First-principles data

RPBE+D3 predicts that the (010) surface plane of ordered Mg0.5Zn0.5O (C2/m, monoclinic) (7.5 Å film) (remark: doubtful: it includes the strain energy of another functional's geometry) has a specific surface energy of 2.13 J/m².
r2SCAN gives the (11-20) surface plane of KO3Cl phase II (R3m, rhombohedral) (5.7 Å film) a specific surface energy of 0.18 J/m².
LDA predicts that the (001) surface plane of C54-TiSi2 (8.5 Å film) (remark: doubtful: it includes the strain energy of another functional's geometry) has a specific surface energy of 2.27 J/m².
revTPSS predicts that the (110) surface plane of zincblende InN (7.1 Å film) (remark: doubtful: it includes the strain energy of another functional's geometry) has a specific surface energy of 1.38 J/m².
PBEsol predicts that the (101) surface plane of Al1 Th2 (I4/mcm, tetragonal) (11.2 Å film) has a specific surface energy of 1.42 J/m².
PBEsol gives the (010) surface of Ta2VC3 (Immm) (4.4 Å film) a specific surface energy of 1.87 J/m².
PBEsol predicts that the (010) surface plane of Ge2 Ni1 Pt1 (Pmc21, orthorhombic) (18.2 Å film) (remark: doubtful: it includes the strain energy of another functional's geometry) has a specific surface energy of 1.98 J/m².
MACE-MPA-0 (machine-learned potential) gives the (010) surface plane of beta-Ag2Te (6.6 Å film) a specific surface energy of 0.18 J/m².
PBE gives the (11-20) surface plane of B1 Nb2 P1 (P63/mmc, hexagonal) (5.0 Å film) a specific surface energy of 2.78 J/m².
PET-OMAD-S (machine-learned potential) predicts that the (001) surface plane of Au1 Pt3 (C2/c, monoclinic) (4.6 Å film) has a specific surface energy of 1.52 J/m².
r2SCAN gives the (010) surface plane of Al1 In1 N5 Sc3 (Cm, monoclinic) (6.7 Å film) (remark: doubtful: it includes the strain energy of another functional's geometry) a specific surface energy of 1.14 J/m².
rSCAN gives the (100) surface plane of In1 N2 Y1 (P4/nmm, tetragonal) (8.6 Å film) (remark: doubtful: it includes the strain energy of another functional's geometry) a specific surface energy of 2.03 J/m².